Simulation summary

Q: What does DFT-HSE06 give for an Al atom (bonded to 4 O at 1.76 to 2.02 Å and 1 S at 2.26 Å; bonded to the added S; 0.1 Å into the amorphous InGa3Zn2O8 from the interface) at an O vacancy with added S (charge 0; 0.6 Å into the amorphous Al2O3 from the interface) in a stack of Al2O3 on InGa3Zn2O8 (both amorphous) (remark: one small model of the interface; includes a wider rearrangement of the stack)?
A: The intrinsic-atomic-orbital (IAO) charge of Al (ground state) is 1.14 e.

Q: What does DFT-HSE06 give for an Al atom (bonded to 4 O at 1.70 to 1.83 Å; 2.5 Å from the defect's centre; 4.5 Å into the amorphous Al2O3 from the interface at the Ga face (0001) of Al0.25Ga0.75N) at interstitial H (charge -1; 3.4 Å into the amorphous Al2O3 from the interface at the Ga face (0001) of Al0.25Ga0.75N) in a stack of Al2O3 on (0001) Al0.25Ga0.75N (remark: one small model of the interface; the glass has partly ordered)?
A: The intrinsic-atomic-orbital (IAO) charge of Al (ground state) is 1.33 e.